Compound & Space group & Theory & Result \\
\hline
ZrTiN & C2/m & r2SCAN meta-GGA & interband ε2 (0.5 eV) 42; interband ε2 (0.75 eV) 31; interband ε2 (1 eV) 27; interband ε2 (1.25 eV) 22; interband ε2 (1.5 eV) 20; interband ε2 (2 eV) 17 \\
BaPtAu$_3$ & P6$_3$/mmc, No. 194 & r2SCAN meta-GGA & interband ε2 (0.5 eV) 24; interband ε2 (0.75 eV) 9.2; interband ε2 (1 eV) 10; interband ε2 (1.25 eV) 16; interband ε2 (1.5 eV) 20; interband ε2 (2 eV) 16 \\
ScCoSi$_2$ & Cmcm, No. 63 & r2SCAN meta-GGA & interband ε2 (3 eV) 17; interband ε2 (5 eV) 12 \\
LaIrGa & P6$_3$/mmc, No. 194 & r2SCAN meta-GGA & interband ε2 (0.5 eV) 56; interband ε2 (0.75 eV) 33; interband ε2 (1 eV) 33; interband ε2 (1.25 eV) 25; interband ε2 (1.5 eV) 21; interband ε2 (2 eV) 18 \\
Ca2Au3Al4Si & P-4m2 & r2SCAN meta-GGA & interband ε2 (0.5 eV) 74; interband ε2 (0.75 eV) 50; interband ε2 (1 eV) 33; interband ε2 (1.25 eV) 24; interband ε2 (1.5 eV) 15; interband ε2 (2 eV) 15 \\
In8Bi & I4/mmm & r2SCAN meta-GGA & interband ε2 (0.5 eV) 260; interband ε2 (0.75 eV) 127; interband ε2 (1 eV) 61; interband ε2 (1.25 eV) 39; interband ε2 (1.5 eV) 27; interband ε2 (2 eV) 17 \\
ordered Ba$_{0.5}$Ca$_{0.5}$CuGa & P-3m1, No. 164 & r2SCAN meta-GGA & interband ε2 (3 eV) 4.4; interband ε2 (5 eV) 4.9 \\
LaNiCuSi$_2$ & I-4m2, No. 119 & r2SCAN meta-GGA & interband ε2 (0.5 eV) 31; interband ε2 (0.75 eV) 27; interband ε2 (1 eV) 14; interband ε2 (1.25 eV) 12; interband ε2 (1.5 eV) 13; interband ε2 (2 eV) 12 \\
Sc3SiN & Pm-3m & r2SCAN meta-GGA & interband ε2 (3 eV) 9.7; interband ε2 (5 eV) 8.7 \\
YCu$_2$Ge$_2$ & I4/mmm, No. 139 & r2SCAN meta-GGA & interband ε2 (0.5 eV) 24; interband ε2 (0.75 eV) 25; interband ε2 (1 eV) 29; interband ε2 (1.25 eV) 28; interband ε2 (1.5 eV) 27; interband ε2 (2 eV) 15 \\
NaCl-type indium monotelluride & - & r2SCAN+rVV10 & interband ε2 (3 eV) 15; interband ε2 (5 eV) 7.0 \\
Mg$_3$RhAg & Cmcm, No. 63 & r2SCAN meta-GGA & interband ε2 (0.5 eV) 90; interband ε2 (0.75 eV) 44; interband ε2 (1 eV) 25; interband ε2 (1.25 eV) 14; interband ε2 (1.5 eV) 12; interband ε2 (2 eV) 10 \\
LaCuSi & Immm, No. 71 & r2SCAN meta-GGA & interband ε2 (0.5 eV) 48; interband ε2 (0.75 eV) 32; interband ε2 (1 eV) 25; interband ε2 (1.25 eV) 24; interband ε2 (1.5 eV) 16; interband ε2 (2 eV) 15 \\
TiNi5Al2 & I4/mmm & r2SCAN meta-GGA & interband ε2 (0.5 eV) 37; interband ε2 (0.75 eV) 51; interband ε2 (1 eV) 31; interband ε2 (1.25 eV) 30; interband ε2 (1.5 eV) 49; interband ε2 (2 eV) 32 \\
La5YMg2 & I4/mmm & r2SCAN meta-GGA & interband ε2 (3 eV) 8.0; interband ε2 (5 eV) 3.6 \\
HfZr6Al & P4/mmm & r2SCAN meta-GGA & interband ε2 (3 eV) 15; interband ε2 (5 eV) 7.3 \\
Ta6Nb5Rh & Immm & r2SCAN meta-GGA & interband ε2 (0.5 eV) 103; interband ε2 (0.75 eV) 47; interband ε2 (1 eV) 34; interband ε2 (1.25 eV) 33; interband ε2 (1.5 eV) 28; interband ε2 (2 eV) 20 \\
Sc$_3$Ni$_7$Zn$_2$ & R-3m, No. 166 & r2SCAN meta-GGA & interband ε2 (0.5 eV) 129; interband ε2 (0.75 eV) 82; interband ε2 (1 eV) 49; interband ε2 (1.25 eV) 36; interband ε2 (1.5 eV) 35; interband ε2 (2 eV) 17 \\
La$_2$Pt$_4$Zn$_3$Ge & P-4m2, No. 115 & r2SCAN meta-GGA & interband ε2 (0.5 eV) 51; interband ε2 (0.75 eV) 38; interband ε2 (1 eV) 40; interband ε2 (1.25 eV) 27; interband ε2 (1.5 eV) 23; interband ε2 (2 eV) 15 \\
Er$_2$Ni$_2$In & P4/mbm, No. 127 & r2SCAN meta-GGA & interband ε2 (0.5 eV) 76; interband ε2 (0.75 eV) 60; interband ε2 (1 eV) 34; interband ε2 (1.25 eV) 32; interband ε2 (1.5 eV) 24; interband ε2 (2 eV) 18 \\
TaWO6 & Fm-3m & r2SCAN meta-GGA & interband ε2 (0.5 eV) 3.1; interband ε2 (0.75 eV) 1.0; interband ε2 (1 eV) 0.60; interband ε2 (1.25 eV) 0.39; interband ε2 (1.5 eV) 0.26; interband ε2 (2 eV) 0.01 \\
Ti5Si2As2 & Cmce & r2SCAN meta-GGA & interband ε2 (0.5 eV) 75; interband ε2 (0.75 eV) 50; interband ε2 (1 eV) 37; interband ε2 (1.25 eV) 27; interband ε2 (1.5 eV) 22; interband ε2 (2 eV) 14 \\
BaIn$_4$Ga & Cmcm, No. 63 & r2SCAN meta-GGA & interband ε2 (3 eV) 12; interband ε2 (5 eV) 3.0 \\
Ho$_2$In & P6$_3$/mmc, No. 194 & r2SCAN meta-GGA & interband ε2 (3 eV) 10; interband ε2 (5 eV) 7.4 \\